First-principles data

RbY2TlSe4 in P-6m2
functional: DFT-PBEsol
average volume per atom: 29 Å3/atom

tetragonal As4 Ga2 Si1 Zn1 in I-42m, #121, +1% biaxial strain in the (100) plane
functional: HISS
average volume per atom: 22 Å3/atom

MgCuN in P42/mmc
functional: DFT-r2SCAN
average volume per atom: 12 Å3/atom

hexagonal La1 Si1 Zn1 in P6_3/mmc, #194
functional: DFT (LDA)
average volume per atom: 21 Å3/atom